First-principles data

r²SCAN+rVV10 with HSE06 band edges run on 3R-tungsten diselenide, tungsten on the selenium site (W_{Se}), 3a position (0, 0, 0.42), optimal growth conditions for forming this defect finished: formation energy at the VBM for charge state +2 = 4.37 eV, formation energy at the VBM for charge state +1 = 4.50 eV, formation energy at the VBM for charge state 0 = 5.15 eV, formation energy at the VBM for charge state -1 = 6.18 eV, formation energy at the VBM for charge state -2 = 7.88 eV